r2SCAN, from the Fermi surface gives PbP (space group Fm-3m) a ⟨ħω_p⟩ of 8.34 eV.

r2SCAN, from the Fermi surface gives B2 IrAl (space group Pm-3m) a ⟨ħω_p⟩ of 4.38 eV.

r2SCAN+rVV10, from the Fermi surface predicts that CuBi (space group No. 51) has a ⟨ħω_p⟩ of 4.85 eV.

r2SCAN, from the Fermi surface gives BiSn₂O₆ (space group No. 136) a ⟨ħω_p⟩ of 2.17 eV.

r2SCAN+rVV10, from the Fermi surface gives LiSr₂As (space group No. 160) a ⟨ħω_p⟩ of 0.32 eV.

r2SCAN, from the Fermi surface gives Ta₃NbC₄ (space group No. 166) a ⟨ħω_p⟩ of 7.50 eV.

PBEsol, from the Fermi surface predicts that RhO₂ (space group No. 87) has a ⟨ħω_p⟩ of 0.99 eV.

r2SCAN, from the Fermi surface gives Ag₃Au₂In (space group No. 155) a ⟨ħω_p⟩ of 7.53 eV.

r2SCAN, from the Fermi surface predicts that VCoAs (space group No. 216) has a ⟨ħω_p⟩ of 2.34 eV.

r2SCAN, from the Fermi surface predicts that PtNbO2 (space group P-6m2) has a ⟨ħω_p⟩ of 4.20 eV.

r2SCAN, from the Fermi surface gives CuAg₂Zn₃ (space group No. 123) a ⟨ħω_p⟩ of 8.93 eV.

r2SCAN+rVV10, from the Fermi surface gives Sr2AuTe (space group Cmcm) a ⟨ħω_p⟩ of 2.89 eV.